Formula	Symmetry	System	Theory	Remark	Result
ZnMo₂Ti₃	P4/mmm	-	rMS-RPBEl	-	computed band gap 0.00 eV
Hg₃BeS₄	I4̄2m	-	PET-OMat-S (machine-learned potential)	-	volume 23.0 Å³ per atom
Ca2Ta3NbRu6	I4mm	-	r²SCAN	-	density 10.65 g/cm³; mean distance to the nearest neighbour 2.722 Å; lattice constant a 4.498 Å; lattice constant c 20.39 Å; mean distance from Nb to its 8 nearest neighbours 2.703 Å; mean distance from Ta to its 8 nearest neighbours 2.702 Å
ZnMnF₄(010) surface	P2₁/c	7.2 Å thin film	HSE	not the ground state	surface energy 0.50 J/m²